DFT results

Calculations on an O atom (bonded to 2 Ga and 1 Zn; 2.77 Å from the defect) at an O vacancy holding one H (charge +1; as H on metal; the missing O was bonded to 1 In, 1 Ga and 2 Zn; nearest metals Ga at 1.9 Å, Zn at 2.1 Å, Zn at 2.5 Å, In at 2.6 Å and Ga at 3.5 Å) in amorphous InGaZnO4 (cooled at 3 K/ps) with r²SCAN (remark: such values missed their lab check; a learned potential made the glass) yield a C_Q(¹⁷O) of 4.35 MHz and a η (EFG) of 0.77.
Calculations on SiMeCl3 adsorbed on bare W(110) (molecular adsorbate, areal density 0.88 nm⁻²) with r2SCAN+rVV10 (remark: this method missed its lab check; at best metastable, as a reacted form is lower in r2SCAN+rVV10) yield an Ead (negative values indicate attraction to the surface) of -0.78 eV.
With rev-vdW-DF2 with HSE06 band edges, we obtain for an interstitial K atom in InP (Δμi = 0 for all elements, relative to the elemental phases) (remark: a lower state may be missing; not checked against measurements) a formation energy for EF in the middle of the band gap of 1.43 eV and a thermodynamically stable charge state at EF = E_VBM + Eg/2 of 1 e.
Calculations on the dissociation of adsorbed O2 into 2 O adatoms on Ru(0001) with C2H5 preadsorbed at 2.9 nm⁻² (supercell area of 1.02 nm²) with optB88-vdW//rev-vdW-DF2 (remark: not checked against measurements; an adsorbed state may be short-lived; it may split as it lands; the search may have missed a lower arrangement of the layer) yield a ΔE of reaction with adsorbates at infinite separation of -3.78 eV.
Calculations on the gas-phase dissociative ionization e⁻ + InF3(py) → InF2(py) + F⁺ + 2 e⁻ (py: pyridine) with ωB97M-V//ωB97X-D3(BJ) (remark: not checked against measurements) yield a thermochemical onset at 0 K of 22.26 eV.
With ωB97M-V//r2SCAN+rVV10, we obtain for the reaction Ge-H* + HfCl4 → Ge-Cl* + HfHCl3 (ligand's swap with surface hydrogen) on Ge(100)-(2×1), with one H on each dimer atom (1.28 nm² cell) (remark: not checked against measurements) an E_ads before reaction (negative = bound) of -0.67 eV, an overall reaction energy, from separated reactants to separated products of 1.25 eV, an energy change from separated reactants to products still adsorbed on the surface of 0.42 eV and a product desorption energy of 0.84 eV.
Calculations on interstitial H (charge +1; 1.4 Å into the amorphous SiO2 from the interface; nearest its centre are H at 0.0 Å, O at 1.0 Å and O at 2.3 Å) in a stack of SiO2/Si0.75Ge0.25(001) stack with the Si0.75Ge0.25 coherently strained to silicon with PBEsol on HSE06 geometries (remark: atoms' shifts narrowly missed their lab check; one small model of the interface; the alloy is an ordered stand-in) yield an O 1s ΔBE due to the defect (initial state, single atom, r = 3.1 Å from the defect centre) of 0.89 eV, a Si 2p ΔBE due to the defect (initial state, single atom, r = 3.2 Å from the defect centre) of 0.50 eV, a Si 2p ΔBE due to the defect (initial state, single atom, r = 3.3 Å from the defect centre) of 0.51 eV, a change in O 1s binding energy on introducing the defect (initial-state model, single atom, lower in value of 2 kinds of site 3.4 Å from the defect centre) of 0.50 eV, an initial-state O 1s core-level shift (CLS) in binding energy due to the defect for a single atom at 3.4 Å from its centre (higher in value of 2 inequivalent sites there) of 0.86 eV and a Si 2p ΔBE due to the defect (initial state, single atom, r = 3.4 Å from the defect centre) of 0.51 eV.
Calculations on the isolated neutral K–Ag diatomic system (for the lowest-energy unrestricted determinant found) with scalar-relativistic CCSD(T) (remark: unlike r2SCAN's) yield a number of unpaired electrons (nα − nβ) at r = 0.4 Å of 2 and a number of unpaired electrons (nα − nβ) at r = 0.45 Å of 2.
Calculations on Sn-alloyed polar Pca2₁ Hf0.5Zr0.5O2 with Sn on 18.8% of cation sites (zero stress, single Hf13Zr13Sn6O64 SQS, single domain, axis 1 ∥ long axis, axis 3 ∥ P (fluorite reference)) with r2SCAN+rVV10 (remark: not checked against measurements) yield a stiffness matrix element C11 of 233 GPa, a stiffness matrix element C22 of 373 GPa, a stiffness matrix element C33 of 351 GPa, a stiffness matrix element C23 of 105 GPa, a stiffness matrix element C13 of 33 GPa and a stiffness matrix element C12 of 89 GPa.
Calculations on gaseous ZrCp(NH2)⁻ (doublet, anion of: amido(cyclopentadienyl)zirconium) with ωB97X-D3(BJ) (remark: a ground state's spin is unsure) yield a Hirshfeld atomic charge of Zr of -0.14 e, a total Hirshfeld charge of the cyclopentadienyl group of -0.50 e, an amido ligand charge (Hirshfeld) of -0.36 e, a Hirshfeld spin density on Zr of 0.86, a Hirshfeld spin density on the cyclopentadienyl ligand of 0.16 and a Hirshfeld Nα − Nβ for the amido ligand of -0.01.
Calculations on a Ga atom (bonded to 4 O; 3.13 Å from the defect) at an O vacancy holding one H (charge +1; as H on metal; the missing O was bonded to 1 In and 2 Ga; nearest metals Zn at 2.0 Å, In at 2.3 Å, Ga at 2.7 Å, Ga at 3.1 Å and Ga at 3.4 Å) in amorphous mixed oxide of indium, gallium and zinc in the atomic proportions 1:4:1 with r²SCAN (remark: not checked against measurements; a learned potential made the glass; includes a lasting rearrangement of the glass; without the cell's charged background, about 0.2 eV higher per unit of positive charge; with the core hole its sign may differ) yield a Ga 1s BE shift (initial state only) vs. mean Ga BE of the defect-free film of -0.06 eV and an initial-state ΔBE(Ga 1s) vs. the same atom without the defect of -0.06 eV.
Calculations on an O atom (in C9H17HfN2O3; bonded to O and C; one of 2 alike) of the adsorbed product of the step O-Hf(C5H5)(NMe2)2* + O3 → O-Hf(NMe2)2(C5H5O3)* (earlier: HfCp(NMe2)3 binds at O-H and loses NMe2 as HNMe2) on hydroxylated (-111) face of monoclinic-phase HfO2 bearing 2.3 terminal and 2.3 bridging OH groups per square nanometer (adsorption density 0.76 nm⁻²) with HSE06 ΔSCF on r2SCAN+rVV10 geometries (remark: its lab check passed, but had no case like this; the product may have lower forms; less sure, as electrons probably drifted into a level that the hole pulls down) yield an EB(O 1s) (adsorbate-free surface E_vac = 0, calibrated to one experimental line) of 538.55 eV and a ΔBE(O 1s) vs. the substrate peak of 3.35 eV.
Calculations on a pair made of Si-site Hf and O-site F in α-quartz SiO2 (charge -1, atom: Hf with 3 O at 1.95 to 2.00 Å and 1 F at 1.97 Å, part of the defect) with r2SCAN ΔSCF (remark: such values missed their lab check, which had only other elements; the frozen core may make Hf's shifts 10 to 20% too large) yield a Hf 4f core-level binding energy shift relative to substitutional Hf on the Si site in charge state 0 of -1.55 eV, an initial-state contribution to the Hf 4f core-level shift relative to substitutional Hf on the Si site in charge state 0 of -1.30 eV and a final-state component of the Hf 4f CLS (vs. Hf_Si with q = 0) of -0.25 eV.
With PBE0-D3(BJ)//ωB97X-D3(BJ), we obtain for the gas-phase dissociation HfO → Hf + O (remark: not checked against measurements; includes a large, rough spin-orbit shift; an atom's spin-orbit lowering may be too small) a D_0 of 8.16 eV.
Calculations on F at the Σ11 (113)[1-10] symmetric tilt grain boundary in bcc Mo (one solute atom per 0.99 nm²) with GGA-PBEsol (remark: only its sign in r2SCAN was checked against measurements) yield a Rice-Wang ΔW_sep per solute, most favorable free-surface site on either side of the fracture (< 0 embrittling) of -3.31 eV.
With PBEsol on rescaled r2SCAN geometries, we obtain for the F-P complex formed by replacing two Cu atoms with one F and one P in Cu (Fm-3m) (108-site supercell, pair separation 3.22 Å, lattice-site separation 3.57 Å, 4 common host neighbors) (remark: the same calculation in r2SCAN missed its lab check on indium's pairs in Cu and Ag) a binding energy Eb (positive values indicate an attractive interaction) of 0.166 eV.
With ωB97X-D3(BJ), we obtain for gaseous B(NMe3) (name: (trimethylamine)boron) a Hirshfeld atomic charge of B of -0.35 e, a Hirshfeld charge on the trimethylamine ligand of 0.35 e, a Hirshfeld spin density on B of 0.80 and a Hirshfeld spin population on the trimethylamine ligand of 0.2.
Calculations on the aqueous cleavage of the Ge-N bond of Ge(OH)3-NHGeH3 (a cluster model of germanium oxynitride) by OH⁻ (associative pathway, 3 additional explicit waters, etchant concentration 1 mol/L) with LC-ωPBE-D3(BJ)/SMD//B3LYP-D4 (remark: this method missed its lab check) yield a G(reactant complex) − G(separated reactants) at 25 °C of 10.6 kJ mol⁻¹, a ΔG at 25 °C from the separated reactants to the first transition state (Ge–O bond formation with hydrogen transfer) of 38.6 kJ mol⁻¹, a Gibbs free energy of the first intermediate (adduct) relative to the separated reactants at 25 °C of 5.4 kJ mol⁻¹, a Gibbs free energy of the second transition state (H transfer) relative to the separated reactants at 25 °C of 29.7 kJ mol⁻¹, a ΔG of the second intermediate vs. separated reactants (adduct, 25 °C) of 14.9 kJ mol⁻¹ and a free energy of the H-transfer transition state TS3 relative to the isolated reactants at 25 °C of 19.1 kJ mol⁻¹.
Calculations on the gas-phase ion-pair formation e⁻ + As(NMe2) → As⁻ + NMe2⁺ + e⁻ with B2GP-PLYP-D3(BJ)//ωB97X-D3(BJ) (remark: not checked against measurements; a ground state's spin is unsure; the ion is taken intact, though it has a lower isomer) yield a thermochemical onset at 0 K of 10.32 eV.
With DD-r2SCAN, we obtain for substitutional Zn in Si (most favourable atomic arrangement for each defect charge) a lowest principal elastic dipole moment at charge -1 and EF = Ev (positive sign: defect expands the lattice) of -3.8 eV, an intermediate principal component of the defect elastic dipole in charge state -1, Fermi energy at the valence-band maximum, positive for a defect that expands the host of 3.7 eV and a largest principal value of the elastic dipole tensor in charge state -1 with the Fermi level at the VBM (positive for lattice expansion) of 3.7 eV.
With r2SCAN+rVV10, we obtain for the coincidence interface of C54 TiSi2(001) with two sheets of graphene (matched at 1:4 surface cells, rotated by 0.1°, graphene strained by -2.8% and -3.4%, with a the shortest axis and c the longest) (remark: the same calculation in r2SCAN missed its lab check; an idealized interface; the partner is strained, as a thick film wouldn't be; a lower structure may exist) a work of adhesion of 0.44 J m-2 and a work of separation with each face keeping its interfacial atoms of 0.56 J m-2.
With LAK on r2SCAN geometries, we obtain for an In atom (bonded to 5 O and 1 H; to 6 O without the defect; 2.13 Å from the defect) at an O vacancy holding two H (charge 0; as two H on metals; the missing O was bonded to 4 In; nearest metals In at 2.1 Å, In at 2.2 Å, In at 2.6 Å, In at 2.6 Å and In at 3.5 Å) in amorphous oxide of In and Ga in the atomic ratio 2:1 (remark: such values missed their lab check, which had only other elements; a learned potential made the glass) a ¹¹⁵In NQCC (C_Q) of -129 MHz.
Calculations on the polar dissociation of an isolated CHF2OCH3 molecule to CH3OCHF⁺ and F⁻ by electron impact (parent molecule: difluoromethyl methyl ether) with CCSD(T)//ωB97X-D3(BJ) (remark: not checked against measurements) yield a thermochemical onset at 0 K of 8.79 eV.
Calculations on an In atom (bonded to 4 O at 2.03 to 2.20 Å) in amorphous In-Ga-Zn oxide (In:Ga:Zn = 2:1:3) (defect-free, quenched sample 2) with LAK on r2SCAN geometries (remark: such values missed their lab check, which had only other elements; a learned potential made the glass) yield a ¹¹⁵In NQCC (C_Q) of 232 MHz.
With PBE0-D3(BJ)//ωB97X-D3(BJ), we obtain for the gas-phase electron-impact dissociative ionization CHF2CF2 + e⁻ → F⁺ + CHF2CF + 2e⁻ (parent molecule: 1,1,2,2-tetrafluoroethyl radical) (remark: not checked against measurements) a thermochemical onset at 0 K of 22.44 eV.
With ωB97X-D3(BJ), we obtain for the gas-phase abstraction Rh(cod)Cp + CH3 → Rh(cyclo[CH2CH2CHCHCH2CHCHCH])Cp + CH4 (cod: 1,5-cyclooctadiene) a Hirshfeld stockholder charge on the first product's rhodium atom of 0.35 e, a C–H internuclear separation for the new bond in the second-listed product of 1.10 Å, a MBO of the newly formed C–H bond in product 2 of 1.00 and a Hirshfeld atomic charge of C in the second reaction product of -0.17 e.
Calculations on a missing Al atom in theta-Al2O3 (charge -2, spin 1/2, on the Al site with 4 O at a mean 1.77 Å, about Cs symmetry, nucleus: Al with 4 O at 1.75 to 1.80 Å, 3.13 Å from the atom with the most spin, mean of 2 alike) with HSE (remark: the isotropic part lacks core polarization) yield a smallest-magnitude principal value of the ²⁷Al hyperfine tensor of 0.03 MHz, a principal ²⁷Al hyperfine coupling of second-largest magnitude of -1.67 MHz and a ²⁷Al principal hyperfine constant Aii (largest in magnitude) of -1.73 MHz.
With PBE0-D3(BJ)//ωB97X-D3(BJ), we obtain for the gas-phase dissociation Ru(allyl)Cl(CO)2 → Ru(allyl)(CO)2 + Cl (remark: not checked against measurements) a D_0 of 3.03 eV.
With PBE0-D3(BJ)//ωB97X-D3(BJ), we obtain for the gas-phase addition MoO2Cl2 + SiH4 → MoO(SiH3)(OH)Cl2 (remark: not checked against measurements) a ΔrH(298 K) of 31.7 kJ mol⁻¹.
Calculations on NH3* + F* → NH2* + HF* on Ru/Si-terminated CsCl-type RuSi(110) with optB88-vdW//rev-vdW-DF2 (remark: not checked against measurements) yield a ΔE of reaction with adsorbates at infinite separation of 1.41 eV.
Calculations on InGaZnO4 (R3m) with Si on 11.1% of the Ga sites (1.4×10²¹ cm⁻³) (crystal with Ga and Zn in separate layers, periodic array of neutral dopants, at the undoped r2SCAN lattice, no spin-orbit coupling) with TASK on r2SCAN geometries (remark: the same calculation in HSE06 missed its lab check) yield an optical effective mass for E ∥ c (pure host, rigid bands, equal electron count) of 0.557 m_e and an optical effective mass normal to c of the undoped host at the same electron density in the rigid-band approximation of 0.444 m_e.
Calculations on the surface reaction AlH(CH3)Cl_ads → AlH(CH3)_ads + Cl_ads on NiAl(110), Al/Ni termination with RPBE//rev-vdW-DF2 (remark: this method puts whole depositions too far uphill) yield a ΔE of reaction with adsorbates at infinite separation of 0.50 eV.